First-principles data

Ce2SCl4 (C2/c) / r2SCAN+U / electron density-of-states effective mass 20 m0 / CB effective density of states at 300 K 2.2e+21 cm^-3 / splitting between the lowest CB and the next like-spin CB 0.00 eV / energy offset to the CBM of the other spin channel 0.73 eV / hole DOS effective mass 17 m0 / effective density of states for holes at T = 300 K 1.8e+21 cm^-3